DFT results

When Pt₂La₃ (R3̄, #148) is calculated with r²SCAN, the enthalpy of formation is -1.08 eV per atom.